[HSE06 with spin-orbit coupling] PbGeO3 (space group Pm-3m): HSE06 direct–fundamental gap difference including SOC = 2.12 eV, decrease in the HSE06 bandgap on including SOC = 0.03 eV
[PBE] cubic Fe1 H6 Mg2 (space group Fm-3m): mass per unit volume = 2.80 g/cm^3, ΔE vs. competing phases = -118 meV/atom, cohesive energy Ec = 2.69 eV atom⁻¹; vs experiment: density = 2.72 g/cm³
[r2SCAN+U] Ba2La2Mn4O11 (space group Cmmm): formation energy per atom = -2.82 eV atom⁻¹
[r²SCAN] rhombohedral Au5 Pd2 Sc3 Zn4 (space group R-3m): mass per unit volume = 11.34 g/cm^3, ΔE vs. competing phases = 77 meV/atom, cohesive energy Ec = 3.71 eV atom⁻¹, electronic density of states at the Fermi level N(EF) = 0.40 per eV per atom
[HSE06] TeSe5 (space group C2): calculated bandgap energy = 1.01 eV
[r²SCAN] monoclinic Bi2 K1 Na1 O4 (space group C2): calculated bandgap energy = 1.98 eV
[r2SCAN+rVV10] trigonal Bi5 Li4 Na5 S12 (space group P3m1): V/N = 22.0 Å³ per atom
[r²SCAN] tetragonal Bi2 Br1 Gd1 O4 (space group P4/mmm): site magnetic moment (max.) = 6.89 μ_B, magnetization = 0.00 T, lowest energy among non-FM spin configurations, referenced to FM = -1 meV per magnetic atom
[PBE] rhombohedral B6 Co1 V2 (space group R-3m): V/N = 7.8 Å³ per atom
[r²SCAN] rhombohedral Al2 B2 Ca1 O7 (space group R32): total magnetic moment per atom = 0.00 μB per atom
[rev-vdW-DF2] MoSCl (space group P-1): formation energy per atom = -0.99 eV atom⁻¹
[GW (G0W0 from r2SCAN)] trigonal Be2 Cs3 F8 Na1 (space group P-3m1): calculated bandgap energy = 11.49 eV
[PBEsol] hexagonal Ac3 As5 Hf1 (space group P6_3/mcm): V/N = 25.0 Å³ per atom
[PBE] orthorhombic In2 Mg2 Pt1 Zn1 (space group F222): V/N = 20.1 Å³ per atom
[r²SCAN] tetragonal Ce1 Co1 In5 (space group P4/mmm): mass per unit volume = 7.98 g/cm^3, ΔE vs. competing phases = -3 meV/atom, cohesive energy Ec = 3.29 eV atom⁻¹, electronic density of states at the Fermi level N(EF) = 0.47 per eV per atom
[r2SCAN+rVV10] Hg3TiS2Cl6 (space group P-3m1): total magnetic moment per atom = 0.00 μB per atom
[r2SCAN+rVV10] orthorhombic Be2 Cl1 P1 (space group Pna2_1): total magnetic moment per atom = 0.00 μB per atom
[PBE] TmNi3RuB4 (space group Pmn21): mass per unit volume = 8.74 g/cm^3, ΔE vs. competing phases = 48 meV/atom, electronic density of states at the Fermi level N(EF) = 0.39 per eV per atom
[PBE] monoclinic Ni3 Os3 W2 (space group Pm): V/N = 13.4 Å³ per atom
[r²SCAN] hexagonal As4 Be1 Rh6 (space group P-6m2): total magnetic moment per atom = 0.00 μB per atom
[the learned potential PET-MAD, at its own relaxed structure and not DFT's] tetragonal Ac1 As1 N1 Pd1 (space group P4/nmm): volume V after geometry optimisation with a machine-learned force field = 21.17 Å³ per atom, E_f (MLIP energies, MLIP-relaxed geometries) = -0.771 eV atom⁻¹, ΔE_MLIP vs. competing phases (all phases MLIP-relaxed) = 218 meV/atom
[PBE0] trigonal F6 In1 Na1 Tl2 (space group P-3m1): calculated minimum vertical gap between the valence and conduction bands = 6.27 eV, mass per unit volume = 4.57 g/cm^3, ΔE vs. competing phases = 80 meV/atom
[r²SCAN] triclinic Ag3 F8 (space group P-1): mass per unit volume = 4.69 g/cm^3, ΔE vs. competing phases = 35 meV/atom, cohesive energy Ec = 2.61 eV atom⁻¹
[r²SCAN] monoclinic Bi2 Mn1 Na2 Te5 (space group P2/m): total magnetic moment per atom = 0.00 μB per atom